DFT results

NiAsO3 (No. 162), temperature: 300, grain: 50 by Boltzmann equation in r2SCAN+U (remark: without scattering by spins) => orientation-averaged phonon thermal conductivity at room temperature from r²SCAN+U Boltzmann transport calculations 19.09 W/(m·K), κ_lat along the lowest-conductivity axis (T = 300 K, BTE, r²SCAN+U) 14.77 W/(m·K), lattice thermal conductivity anisotropy κ_max/κ_min at room temperature (r2SCAN+U, BTE) 1.44, average lattice thermal conductivity at room temperature for a grain size of 50 nm (r2SCAN+U) 7.6 W/(m·K)
spinel Ni2GeO4, temperature: 300, grain: 1 by Boltzmann equation in r2SCAN+U (remark: without scattering by spins) => orientation-averaged phonon thermal conductivity at room temperature from r²SCAN+U Boltzmann transport calculations 37.10 W/(m·K), κ_lat along the lowest-conductivity axis (T = 300 K, BTE, r²SCAN+U) 37.10 W/(m·K), lattice thermal conductivity anisotropy κ_max/κ_min at room temperature (r2SCAN+U, BTE) 1.00, average lattice thermal conductivity at room temperature for a grain size of 1 nm (BTE, r2SCAN+U) 1.65 W/(m·K)
AgMn(PO4)2 (No. 14), temperature: 300 by Boltzmann equation in r2SCAN+U (remark: without scattering by spins) => orientation-averaged phonon thermal conductivity at room temperature from r²SCAN+U Boltzmann transport calculations 5.93 W/(m·K), lowest directional κL at room temperature (r²SCAN+U) 3.09 W/(m·K), ratio of the largest to the smallest principal lattice thermal conductivity at room temperature in r2SCAN with a Hubbard U correction 2.43
antipovite (Cu5O2(PO4)2), temperature: 300 by Boltzmann equation in r2SCAN+U (remark: without scattering by spins) => orientation-averaged phonon thermal conductivity at room temperature from r²SCAN+U Boltzmann transport calculations 1.53 W/(m·K), κ_lat along the lowest-conductivity axis (T = 300 K, BTE, r²SCAN+U) 0.97 W/(m·K), lattice thermal conductivity anisotropy κ_max/κ_min at room temperature (r2SCAN+U, BTE) 2.13